{"formula": "B2NP", "sg": "P-6m2", "case": "under 2 GPa", "xc": "GFN1-xTB (tight binding)", "remark": "doubtful: it relaxed to a cell whose proportions differ from the given one's by over 8%", "hole mass (harmonic mean over directions) [m_e]": 0.206}
{"formula": "ordered Mg0.5Zn0.5O", "sg": "R3m", "xc": "PBEsol+D3(BJ)", "remark": "doubtful", "hole mass (harmonic mean over directions) [m_e]": 0.716}
{"formula": "BiSb5Se9", "case": "2D form", "xc": "PBEsol", "hole mass (harmonic mean over directions) [m_e]": 0.768}
{"formula": "PbSnSSe", "sg": "Amm2", "case": "uniaxial strain ε = -2% along [100]", "xc": "rev-vdW-DF2", "remark": "doubtful", "hole mass (harmonic mean over directions) [m_e]": 0.138}
{"formula": "CaCdSbI", "sg": "Pmm2", "case": "under 1 GPa", "xc": "PBE", "remark": "doubtful", "hole mass (harmonic mean over directions) [m_e]": 1.987}
{"formula": "Sc2InAl3N6", "sg": "Cm", "xc": "PBEsol", "hole mass (harmonic mean over directions) [m_e]": 0.884}
{"formula": "SrCeO3", "sg": "P3m1", "xc": "PBE", "hole mass (harmonic mean over directions) [m_e]": 3.110}
{"formula": "ordered Sn0.25Si0.25Ge0.5O2", "sg": "P-1", "case": "+0.5% (001) biaxial strain", "xc": "PBEsol", "hole mass (harmonic mean over directions) [m_e]": 1.442, "energy relative to the unstrained cell [meV/atom]": 0.558, "mean in-plane stress, positive in tension [GPa]": 1.807}
{"formula": "Sc2Ti2O7", "sg": "C2/m", "case": "uniaxial strain ε = -0.75% along [100]", "xc": "r2SCAN", "remark": "doubtful", "hole mass (harmonic mean over directions) [m_e]": 1.336}
{"formula": "ordered Hf0.25Zr0.75O2", "sg": "P-4m2", "xc": "PBEsol", "remark": "doubtful", "hole mass (harmonic mean over directions) [m_e]": 1.549}
{"formula": "Pb2ZrSnO6", "sg": "Pmm2", "xc": "PBE", "hole mass (harmonic mean over directions) [m_e]": 0.607}
{"formula": "ordered Ge0.5Si0.5O2", "sg": "I-4m2", "xc": "r2SCAN", "remark": "doubtful", "hole mass (harmonic mean over directions) [m_e]": 2.485}